Calculated properties

magnesium orthotitanate (Mg2TiO4) (space group I-42d, #122) / B3LYP / calculated band gap: 6.48 eV
Sb2CuTe4 (space group P3m1, #156) / DFT-HSE06 / calculated band gap: 0.00 eV
intermetallic Y2CoPt (space group P4/mmm, #123), lattice fixed to that of Y2CoNi / DFT-HSE06 / calculated band gap: 0.00 eV
CdPb4Se5 (space group I4/mmm), -1% biaxial strain in the (110) plane / vdW-DF3-opt1 / calculated band gap: 0.25 eV
intermetallic Ru2CoPtNi2 (space group P4mm, #99) / DFT-r2SCAN / calculated band gap: 0.00 eV
Rb2N2F (space group C2/m, #12) / DFT (LDA) / calculated band gap: 0.00 eV
intermetallic PtCu2Al4 (space group C2/m, #12) / DFT-HSE06 / calculated band gap: 0.00 eV
platinum nickel palladium silicide Pt5NiPdSi2 (space group I-4m2, #119), +1% equibiaxial strain in (001), other strain components zero / DFT-r2SCAN / calculated band gap: 0.00 eV
cesium silver copper bromide Cs2AgCuBr6 (space group I4/mmm, #139), +3% equibiaxial strain in (001), other strain components zero / MN12-SX / calculated band gap: 0.67 eV
C14H4S12 (space group P-1, #2), (001)-plane biaxial strain: -1% / DD-r2SCANH / calculated band gap: 2.65 eV
Ta2Cr2AlC3 (space group P63/mmc) / DFT (LDA) / calculated band gap: 0.00 eV
Ba3MnSb2O6 (space group P-3m1) / r2SCAN+rVV10 / calculated band gap: 0.00 eV
Li2TeBr6 (space group R-3, #148) / TM / calculated band gap: 2.56 eV
intermetallic Cr2Pd3Pt5 (space group Pm, #6), AFM, alternating (001) planes / HSE12s / calculated band gap: 0.00 eV
Cu4GeTe5 (space group R-3m), on the lattice of Sn4GeTe5 / DFT-PBEsol / calculated band gap: 0.00 eV
intermetallic LaNiSn2 (space group Cmcm, #63), (001)-plane biaxial strain: -0.8% / DFT-PBEsol / calculated band gap: 0.00 eV